Relaxed structures from a DFT study of Be on Ga's site at the threading edge (a-type) dislocation in GaN (P63mc)

They can include metastable forms and reference structures, such as a clean host or a free molecule. Learned potentials proposed many of the starting structures, and made any amorphous part.

The defect in the perfect supercell (BeGa335N336, net moment 1 μB), relaxed in r2SCAN:
672
Lattice="17.5099 -19.2996 0 20.6935 19.2996 0 0 0 10.3674" pbc="T T T"
Be 17.51 -17.478 0.003
N 17.51 -17.466 1.823
N 15.917 -14.713 1.941
N 19.102 -14.713 1.941
N 22.284 -14.709 1.947
N 11.143 -11.951 1.949
N 14.329 -11.956 1.947
N 17.509 -11.956 1.946
N 20.69 -11.956 1.947
N 23.875 -11.952 1.948
N 9.551 -9.192 1.949
N 12.736 -9.196 1.949
N 15.918 -9.197 1.949
N 19.1 -9.198 1.949
N 22.282 -9.197 1.949
N 25.467 -9.194 1.949
N 7.959 -6.434 1.949
N 11.143 -6.437 1.949
N 14.327 -6.438 1.949
N 17.509 -6.439 1.949
N 20.692 -6.439 1.95
N 23.875 -6.438 1.95
N 27.06 -6.435 1.95
N 30.244 -6.432 1.95
N 6.367 -3.675 1.949
N 9.551 -3.678 1.949
N 12.735 -3.68 1.95
N 15.918 -3.68 1.95
N 19.101 -3.68 1.95
N 22.284 -3.68 1.95
N 25.468 -3.679 1.95
N 28.652 -3.677 1.95
N 31.837 -3.674 1.949
N 1.589 -0.918 1.942
N 4.774 -0.919 1.947
N 7.958 -0.921 1.948
N 11.142 -0.922 1.949
N 14.326 -0.922 1.95
N 17.509 -0.922 1.95
N 20.693 -0.922 1.95
N 23.876 -0.921 1.95
N 27.06 -0.921 1.95
N 30.245 -0.919 1.949
N 33.429 -0.918 1.947
N 36.614 -0.917 1.942
N 3.182 1.837 1.941
N 6.364 1.835 1.947
N 9.549 1.836 1.949
N 12.734 1.836 1.949
N 15.918 1.836 1.95
N 19.101 1.837 1.95
N 22.285 1.837 1.95
N 25.469 1.837 1.95
N 28.654 1.837 1.949
N 31.839 1.836 1.948
N 35.021 1.838 1.942
N 7.958 4.592 1.948
N 11.142 4.593 1.949
N 14.326 4.594 1.95
N 17.51 4.595 1.95
N 23.877 4.595 1.95
N 27.06 4.594 1.95
N 30.244 4.593 1.949
N 33.428 4.592 1.948
N 9.55 7.35 1.949
N 12.734 7.352 1.95
N 15.918 7.353 1.95
N 19.101 7.354 1.95
N 22.285 7.354 1.95
N 25.468 7.353 1.95
N 28.652 7.351 1.95
N 11.142 10.108 1.95
N 14.327 10.111 1.95
N 17.51 10.112 1.95
N 20.693 10.113 1.95
N 23.876 10.112 1.95
N 27.06 10.11 1.95
N 15.919 12.871 1.949
N 19.102 12.871 1.949
N 22.285 12.871 1.949
N 25.468 12.87 1.949
N 17.511 15.63 1.948
N 20.693 15.628 1.948
N 23.875 15.629 1.948
N 20.693 4.595 1.95
Ga 17.509 -15.669 2.537
Ga 1.555 0.943 2.538
Ga 36.647 0.943 2.538
Ga 14.331 -15.63 2.582
Ga 20.687 -15.63 2.582
Ga 12.737 -12.873 2.586
Ga 15.921 -12.884 2.583
Ga 19.097 -12.885 2.583
Ga 22.282 -12.874 2.586
Ga 11.143 -10.114 2.587
Ga 14.328 -10.12 2.586
Ga 17.509 -10.121 2.586
Ga 20.69 -10.12 2.586
Ga 23.875 -10.115 2.587
Ga 27.06 -10.112 2.588
Ga 9.55 -7.354 2.588
Ga 12.735 -7.358 2.587
Ga 15.918 -7.36 2.587
Ga 19.101 -7.36 2.587
Ga 22.283 -7.359 2.588
Ga 25.468 -7.356 2.588
Ga 28.653 -7.353 2.588
Ga 4.772 -4.589 2.587
Ga 7.957 -4.594 2.588
Ga 11.142 -4.598 2.588
Ga 14.326 -4.6 2.588
Ga 17.509 -4.601 2.588
Ga 20.693 -4.6 2.588
Ga 23.876 -4.599 2.588
Ga 27.061 -4.596 2.588
Ga 30.246 -4.593 2.588
Ga 3.175 -1.826 2.584
Ga 6.362 -1.835 2.586
Ga 9.549 -1.839 2.587
Ga 12.733 -1.841 2.588
Ga 15.917 -1.842 2.588
Ga 19.101 -1.842 2.588
Ga 22.285 -1.841 2.588
Ga 25.469 -1.84 2.588
Ga 28.654 -1.838 2.588
Ga 31.84 -1.834 2.587
Ga 35.028 -1.825 2.584
Ga 4.763 0.922 2.583
Ga 7.954 0.918 2.586
Ga 11.14 0.917 2.587
Ga 14.325 0.917 2.588
Ga 17.509 0.917 2.588
Ga 20.693 0.917 2.588
Ga 23.877 0.917 2.588
Ga 27.062 0.918 2.588
Ga 30.249 0.92 2.587
Ga 33.44 0.923 2.584
Ga 6.363 3.672 2.586
Ga 9.549 3.674 2.587
Ga 12.733 3.674 2.588
Ga 15.917 3.675 2.588
Ga 19.101 3.675 2.588
Ga 22.285 3.675 2.588
Ga 25.469 3.675 2.588
Ga 28.654 3.675 2.588
Ga 31.839 3.673 2.586
Ga 7.957 6.429 2.587
Ga 11.142 6.432 2.588
Ga 14.326 6.433 2.588
Ga 17.51 6.434 2.588
Ga 20.693 6.434 2.588
Ga 23.877 6.434 2.588
Ga 27.061 6.433 2.588
Ga 30.245 6.431 2.587
Ga 12.735 9.191 2.588
Ga 15.918 9.192 2.588
Ga 19.102 9.193 2.588
Ga 22.285 9.193 2.588
Ga 25.468 9.192 2.588
Ga 28.652 9.19 2.588
Ga 27.059 11.95 2.588
Ga 14.327 11.95 2.588
Ga 17.51 11.952 2.588
Ga 20.693 11.952 2.588
Ga 23.876 11.951 2.588
Ga 15.921 14.712 2.587
Ga 19.102 14.713 2.587
Ga 22.285 14.712 2.587
Ga 20.693 17.473 2.583
N 14.327 -15.627 4.538
N 17.509 -15.633 4.508
N 20.691 -15.628 4.537
N 12.734 -12.871 4.539
N 15.919 -12.876 4.538
N 19.1 -12.877 4.538
N 22.284 -12.871 4.539
N 11.142 -10.113 4.541
N 14.327 -10.117 4.54
N 17.509 -10.118 4.54
N 20.692 -10.118 4.54
N 23.876 -10.114 4.541
N 27.061 -10.111 4.541
N 9.55 -7.354 4.541
N 12.734 -7.358 4.541
N 15.918 -7.359 4.541
N 19.101 -7.359 4.541
N 22.284 -7.359 4.541
N 25.469 -7.355 4.542
N 28.653 -7.353 4.542
N 4.772 -4.592 4.541
N 7.957 -4.596 4.541
N 11.142 -4.599 4.541
N 14.326 -4.6 4.541
N 17.509 -4.601 4.542
N 20.693 -4.6 4.542
N 23.876 -4.599 4.542
N 27.061 -4.597 4.542
N 30.246 -4.594 4.541
N 3.18 -1.833 4.539
N 6.365 -1.838 4.54
N 9.55 -1.84 4.541
N 12.734 -1.841 4.541
N 15.918 -1.842 4.542
N 19.101 -1.842 4.542
N 22.285 -1.842 4.542
N 25.469 -1.84 4.542
N 28.653 -1.839 4.541
N 31.838 -1.837 4.54
N 35.023 -1.833 4.539
N 1.586 0.922 4.509
N 4.771 0.919 4.538
N 7.956 0.918 4.54
N 11.142 0.917 4.541
N 14.326 0.916 4.542
N 17.509 0.916 4.542
N 20.693 0.917 4.542
N 23.877 0.917 4.542
N 27.061 0.918 4.542
N 30.246 0.919 4.541
N 33.432 0.92 4.539
N 36.616 0.923 4.509
N 6.367 3.673 4.539
N 9.551 3.674 4.541
N 12.734 3.674 4.541
N 15.918 3.675 4.542
N 19.101 3.675 4.542
N 22.285 3.675 4.542
N 25.468 3.675 4.542
N 28.652 3.675 4.541
N 31.836 3.674 4.54
N 7.959 6.43 4.541
N 11.143 6.432 4.541
N 14.327 6.433 4.542
N 17.51 6.433 4.542
N 20.693 6.433 4.542
N 23.876 6.433 4.542
N 27.06 6.433 4.542
N 30.243 6.432 4.541
N 12.735 9.19 4.542
N 15.919 9.191 4.542
N 19.102 9.192 4.542
N 22.285 9.191 4.542
N 25.468 9.191 4.542
N 28.651 9.19 4.541
N 14.328 11.949 4.542
N 23.876 11.95 4.541
N 27.059 11.948 4.542
N 17.511 11.95 4.542
N 20.693 11.95 4.541
N 15.921 14.708 4.541
N 19.102 14.708 4.54
N 22.284 14.708 4.54
N 20.693 17.466 4.539
Ga 17.51 -17.465 5.166
Ga 15.929 -14.722 5.175
Ga 19.089 -14.722 5.174
Ga 22.28 -14.712 5.177
Ga 11.144 -11.953 5.179
Ga 14.33 -11.959 5.178
Ga 17.509 -11.96 5.178
Ga 20.689 -11.96 5.178
Ga 23.875 -11.954 5.179
Ga 9.551 -9.193 5.18
Ga 12.736 -9.197 5.179
Ga 15.918 -9.199 5.179
Ga 19.1 -9.2 5.179
Ga 22.283 -9.198 5.179
Ga 25.468 -9.194 5.18
Ga 7.958 -6.433 5.18
Ga 11.143 -6.437 5.18
Ga 14.326 -6.439 5.18
Ga 17.509 -6.44 5.18
Ga 20.692 -6.44 5.18
Ga 23.876 -6.438 5.18
Ga 27.06 -6.435 5.18
Ga 30.245 -6.432 5.18
Ga 6.365 -3.674 5.179
Ga 9.55 -3.678 5.18
Ga 12.734 -3.68 5.18
Ga 15.918 -3.681 5.18
Ga 19.101 -3.681 5.18
Ga 22.285 -3.68 5.18
Ga 25.469 -3.679 5.18
Ga 28.653 -3.676 5.18
Ga 31.838 -3.673 5.179
Ga 1.588 -0.902 5.176
Ga 4.771 -0.917 5.178
Ga 7.956 -0.92 5.179
Ga 11.141 -0.921 5.179
Ga 14.325 -0.922 5.18
Ga 17.509 -0.922 5.18
Ga 20.693 -0.922 5.18
Ga 23.877 -0.921 5.18
Ga 27.061 -0.92 5.18
Ga 30.247 -0.918 5.179
Ga 33.432 -0.916 5.178
Ga 36.615 -0.902 5.176
Ga 3.168 1.83 5.175
Ga 6.36 1.835 5.178
Ga 9.547 1.835 5.179
Ga 12.733 1.836 5.18
Ga 15.917 1.836 5.18
Ga 19.101 1.836 5.18
Ga 22.285 1.836 5.18
Ga 25.47 1.836 5.18
Ga 28.655 1.837 5.18
Ga 31.842 1.836 5.179
Ga 35.035 1.831 5.175
Ga 7.956 4.591 5.179
Ga 11.141 4.593 5.179
Ga 14.326 4.594 5.18
Ga 17.509 4.594 5.18
Ga 20.693 4.595 5.18
Ga 23.877 4.594 5.18
Ga 27.061 4.594 5.18
Ga 30.246 4.592 5.179
Ga 33.432 4.588 5.177
Ga 9.55 7.349 5.179
Ga 12.734 7.352 5.18
Ga 15.918 7.353 5.18
Ga 19.102 7.353 5.18
Ga 22.285 7.353 5.18
Ga 25.468 7.352 5.18
Ga 28.653 7.351 5.18
Ga 11.142 10.108 5.18
Ga 14.327 10.111 5.18
Ga 17.51 10.112 5.18
Ga 20.693 10.112 5.18
Ga 23.876 10.112 5.18
Ga 27.06 10.11 5.18
Ga 15.919 12.871 5.18
Ga 19.102 12.872 5.179
Ga 22.284 12.872 5.179
Ga 25.467 12.87 5.18
Ga 17.513 15.633 5.179
Ga 20.693 15.633 5.178
Ga 23.874 15.632 5.179
N 17.51 -17.463 7.102
N 15.928 -14.719 7.13
N 19.091 -14.719 7.13
N 22.283 -14.71 7.129
N 11.144 -11.951 7.133
N 14.33 -11.957 7.132
N 17.509 -11.956 7.13
N 20.689 -11.958 7.132
N 23.875 -11.952 7.132
N 9.551 -9.193 7.133
N 12.736 -9.197 7.133
N 15.918 -9.198 7.133
N 19.1 -9.198 7.133
N 22.282 -9.197 7.133
N 25.467 -9.194 7.133
N 7.959 -6.434 7.133
N 11.143 -6.437 7.133
N 14.327 -6.438 7.133
N 17.509 -6.439 7.133
N 20.692 -6.439 7.133
N 23.875 -6.438 7.133
N 27.06 -6.435 7.133
N 30.244 -6.432 7.133
N 6.366 -3.675 7.133
N 9.551 -3.678 7.133
N 12.734 -3.68 7.133
N 15.918 -3.68 7.133
N 19.101 -3.68 7.133
N 22.284 -3.68 7.134
N 25.468 -3.679 7.134
N 28.652 -3.677 7.133
N 31.837 -3.674 7.133
N 1.588 -0.903 7.131
N 4.773 -0.918 7.13
N 7.957 -0.92 7.132
N 11.142 -0.921 7.133
N 14.326 -0.922 7.133
N 17.509 -0.922 7.133
N 20.693 -0.922 7.134
N 23.876 -0.921 7.134
N 27.061 -0.921 7.133
N 30.245 -0.919 7.133
N 33.43 -0.917 7.131
N 36.615 -0.903 7.131
N 3.169 1.831 7.13
N 6.361 1.835 7.132
N 9.548 1.835 7.133
N 12.733 1.836 7.133
N 15.917 1.836 7.133
N 19.101 1.837 7.134
N 22.285 1.837 7.134
N 25.469 1.837 7.134
N 28.654 1.836 7.133
N 31.841 1.836 7.133
N 35.033 1.832 7.131
N 7.957 4.592 7.132
N 11.142 4.593 7.133
N 14.326 4.594 7.133
N 17.51 4.595 7.134
N 20.693 4.595 7.134
N 23.877 4.595 7.134
N 27.061 4.594 7.133
N 30.245 4.593 7.133
N 33.429 4.591 7.129
N 9.55 7.35 7.133
N 12.734 7.352 7.133
N 15.918 7.353 7.134
N 19.101 7.354 7.134
N 22.285 7.354 7.134
N 25.468 7.353 7.134
N 28.652 7.351 7.133
N 11.142 10.108 7.133
N 14.327 10.111 7.134
N 17.51 10.112 7.134
N 20.693 10.113 7.134
N 23.876 10.112 7.134
N 27.06 10.111 7.134
N 15.919 12.871 7.134
N 19.102 12.872 7.133
N 22.285 12.871 7.133
N 25.468 12.871 7.133
N 17.512 15.632 7.133
N 20.693 15.63 7.13
N 23.874 15.631 7.133
Ga 17.509 -15.658 7.816
Ga 14.332 -15.63 7.768
Ga 20.686 -15.63 7.767
Ga 12.737 -12.874 7.771
Ga 15.922 -12.886 7.771
Ga 19.096 -12.886 7.771
Ga 22.281 -12.875 7.771
Ga 11.143 -10.114 7.771
Ga 14.328 -10.12 7.771
Ga 17.509 -10.122 7.771
Ga 20.69 -10.121 7.771
Ga 23.875 -10.115 7.771
Ga 27.06 -10.112 7.772
Ga 9.55 -7.354 7.772
Ga 12.735 -7.358 7.771
Ga 15.918 -7.36 7.771
Ga 19.1 -7.361 7.771
Ga 22.283 -7.359 7.772
Ga 25.468 -7.356 7.772
Ga 28.653 -7.352 7.772
Ga 4.771 -4.588 7.772
Ga 7.957 -4.594 7.771
Ga 11.142 -4.598 7.771
Ga 14.326 -4.6 7.772
Ga 17.509 -4.601 7.772
Ga 20.693 -4.601 7.772
Ga 23.876 -4.599 7.772
Ga 27.061 -4.596 7.772
Ga 30.246 -4.593 7.772
Ga 3.173 -1.824 7.772
Ga 6.362 -1.835 7.771
Ga 9.548 -1.839 7.771
Ga 12.733 -1.841 7.771
Ga 15.917 -1.842 7.772
Ga 19.101 -1.842 7.772
Ga 22.285 -1.841 7.772
Ga 25.469 -1.84 7.772
Ga 28.655 -1.838 7.772
Ga 31.841 -1.834 7.771
Ga 35.029 -1.823 7.772
Ga 1.562 0.938 7.819
Ga 4.76 0.922 7.772
Ga 7.952 0.918 7.771
Ga 11.14 0.917 7.771
Ga 14.325 0.917 7.772
Ga 17.509 0.917 7.772
Ga 20.693 0.917 7.772
Ga 23.878 0.917 7.772
Ga 27.063 0.918 7.772
Ga 30.25 0.92 7.772
Ga 33.442 0.923 7.772
Ga 36.64 0.939 7.819
Ga 6.362 3.672 7.771
Ga 9.548 3.674 7.771
Ga 12.733 3.674 7.771
Ga 15.917 3.675 7.772
Ga 19.101 3.675 7.772
Ga 22.285 3.675 7.772
Ga 25.469 3.675 7.772
Ga 28.654 3.675 7.771
Ga 31.84 3.674 7.771
Ga 7.957 6.429 7.771
Ga 11.142 6.431 7.771
Ga 14.326 6.433 7.772
Ga 17.51 6.434 7.772
Ga 20.693 6.434 7.772
Ga 23.877 6.434 7.772
Ga 27.061 6.433 7.772
Ga 30.245 6.43 7.771
Ga 12.735 9.191 7.772
Ga 15.918 9.192 7.772
Ga 19.102 9.193 7.772
Ga 22.285 9.193 7.772
Ga 25.468 9.192 7.772
Ga 28.652 9.19 7.772
Ga 14.328 11.951 7.772
Ga 17.511 11.952 7.772
Ga 20.693 11.953 7.772
Ga 23.876 11.952 7.772
Ga 27.059 11.95 7.772
Ga 15.922 14.713 7.772
Ga 19.103 14.713 7.771
Ga 22.284 14.713 7.771
Ga 20.693 17.474 7.769
N 14.325 -15.626 9.717
N 20.693 -15.627 9.716
N 12.734 -12.873 9.723
N 15.924 -12.896 9.723
N 19.095 -12.896 9.723
N 22.284 -12.874 9.723
N 11.142 -10.114 9.725
N 14.329 -10.124 9.725
N 17.509 -10.124 9.724
N 20.69 -10.125 9.725
N 23.876 -10.115 9.725
N 27.061 -10.111 9.725
N 9.549 -7.354 9.725
N 12.735 -7.36 9.725
N 15.918 -7.362 9.725
N 19.101 -7.362 9.725
N 22.283 -7.361 9.725
N 25.469 -7.356 9.725
N 28.654 -7.352 9.725
N 4.768 -4.587 9.725
N 7.956 -4.594 9.725
N 11.142 -4.599 9.725
N 14.326 -4.601 9.725
N 17.509 -4.602 9.725
N 20.693 -4.601 9.725
N 23.876 -4.6 9.725
N 27.062 -4.596 9.725
N 30.247 -4.593 9.725
N 3.166 -1.82 9.724
N 6.36 -1.835 9.724
N 9.548 -1.839 9.725
N 12.733 -1.841 9.725
N 15.917 -1.842 9.725
N 19.101 -1.843 9.725
N 22.285 -1.842 9.726
N 25.469 -1.84 9.725
N 28.655 -1.838 9.725
N 31.843 -1.834 9.725
N 35.037 -1.819 9.724
N 4.752 0.924 9.724
N 7.95 0.919 9.725
N 11.139 0.917 9.725
N 14.325 0.916 9.725
N 17.509 0.916 9.725
N 20.693 0.916 9.726
N 23.877 0.917 9.726
N 27.063 0.918 9.725
N 30.252 0.92 9.725
N 33.45 0.925 9.724
N 6.365 3.674 9.723
N 9.55 3.674 9.724
N 12.734 3.674 9.725
N 15.918 3.675 9.725
N 19.101 3.675 9.726
N 22.285 3.675 9.726
N 25.468 3.675 9.725
N 28.653 3.675 9.725
N 31.837 3.675 9.724
N 7.958 6.43 9.724
N 11.143 6.432 9.725
N 14.327 6.433 9.725
N 17.51 6.433 9.726
N 20.693 6.433 9.726
N 23.876 6.433 9.726
N 27.06 6.433 9.725
N 30.244 6.431 9.725
N 12.736 9.191 9.725
N 15.919 9.192 9.725
N 19.102 9.192 9.726
N 22.285 9.192 9.726
N 25.467 9.191 9.725
N 28.651 9.19 9.725
N 14.329 11.951 9.726
N 17.511 11.951 9.725
N 20.693 11.951 9.725
N 23.875 11.95 9.725
N 27.057 11.95 9.725
N 15.925 14.713 9.725
N 19.103 14.71 9.724
N 22.283 14.71 9.724
N 20.693 17.465 9.717
N 17.509 -15.739 9.755
N 1.492 0.977 9.757
N 36.71 0.977 9.757
Ga 15.95 -14.764 10.353
Ga 19.068 -14.764 10.353
Ga 22.275 -14.716 10.361
Ga 11.145 -11.954 10.363
Ga 14.335 -11.97 10.361
Ga 17.509 -11.971 10.36
Ga 20.683 -11.971 10.361
Ga 23.873 -11.955 10.363
Ga 9.551 -9.193 10.363
Ga 12.737 -9.201 10.363
Ga 15.919 -9.203 10.363
Ga 19.1 -9.204 10.363
Ga 22.281 -9.202 10.363
Ga 25.467 -9.195 10.363
Ga 7.957 -6.433 10.363
Ga 11.143 -6.438 10.363
Ga 14.326 -6.441 10.363
Ga 17.509 -6.442 10.363
Ga 20.692 -6.441 10.363
Ga 23.875 -6.439 10.363
Ga 27.061 -6.435 10.364
Ga 30.246 -6.431 10.364
Ga 6.362 -3.672 10.363
Ga 9.549 -3.677 10.363
Ga 12.734 -3.68 10.363
Ga 15.917 -3.681 10.364
Ga 19.101 -3.682 10.364
Ga 22.284 -3.681 10.364
Ga 25.469 -3.679 10.364
Ga 28.654 -3.676 10.363
Ga 31.841 -3.671 10.363
Ga 1.565 -0.864 10.354
Ga 4.762 -0.911 10.36
Ga 7.953 -0.919 10.363
Ga 11.14 -0.921 10.363
Ga 14.325 -0.922 10.363
Ga 17.509 -0.923 10.364
Ga 20.693 -0.922 10.364
Ga 23.877 -0.922 10.364
Ga 27.063 -0.92 10.364
Ga 30.25 -0.917 10.363
Ga 33.441 -0.91 10.361
Ga 36.639 -0.863 10.354
Ga 3.122 1.83 10.353
Ga 6.348 1.835 10.361
Ga 9.544 1.835 10.363
Ga 12.732 1.836 10.363
Ga 15.917 1.836 10.364
Ga 19.101 1.836 10.364
Ga 22.286 1.836 10.364
Ga 25.471 1.836 10.364
Ga 28.659 1.837 10.363
Ga 31.855 1.836 10.361
Ga 35.081 1.831 10.354
Ga 7.955 4.59 10.362
Ga 11.141 4.593 10.363
Ga 14.325 4.594 10.363
Ga 17.509 4.594 10.364
Ga 20.693 4.595 10.364
Ga 23.877 4.594 10.364
Ga 27.062 4.594 10.363
Ga 30.247 4.592 10.363
Ga 33.437 4.585 10.361
Ga 9.549 7.349 10.363
Ga 12.734 7.352 10.363
Ga 15.918 7.353 10.364
Ga 19.101 7.353 10.364
Ga 22.285 7.353 10.364
Ga 25.469 7.353 10.364
Ga 28.653 7.351 10.363
Ga 11.143 10.108 10.363
Ga 14.327 10.112 10.364
Ga 17.51 10.113 10.364
Ga 20.693 10.113 10.364
Ga 23.876 10.112 10.364
Ga 27.059 10.111 10.363
Ga 15.921 12.874 10.363
Ga 19.102 12.874 10.363
Ga 22.284 12.873 10.363
Ga 25.465 12.874 10.363
Ga 17.519 15.643 10.362
Ga 20.693 15.638 10.362
Ga 23.868 15.642 10.362
